orthorhombic LaO7TaY2 [Cmcm] | HSE06 | formation energy from the elements -3.55 eV/atom
trigonal Al19Co8Li9 [P-31m] | r2SCAN | formation energy from the elements -0.30 eV/atom
hexagonal SnH6C2P2O6 [P63] | r2SCAN+rVV10 | formation energy from the elements -1.27 eV/atom
HfTi2N3 [Pnma] | r2SCAN | formation energy from the elements -1.90 eV/atom